Calculated properties

the Mn-for-Sc substitution at the Σ11 (113) symmetric [1-10] tilt GB in Al$_{3}$Sc (L1_2) (solute on the Sc site 1.5 Å away from the interface plane, boundary area of 1.11 nm² per solute atom) was studied in r2SCAN (remark: not checked against measurements), where its segregation energy relative to a substitutional site in bulk Al$_{3}$Sc (negative = favorable segregation) equals -0.65 eV.